Within DFT-PBEsol, a substitutional rhodium impurity in silicon-I (neutral, 1 unpaired electron) (remark: rough, as its electronic state depends on the k-points) is found to have a smallest eigenvalue of the on-site force-constant matrix of Rh of 13.6 eV/Å², an on-site force constant of Rh along the intermediate principal axis of 13.6 eV/Å² and an on-site force constant of Rh along the stiffest direction of 16.2 eV/Å².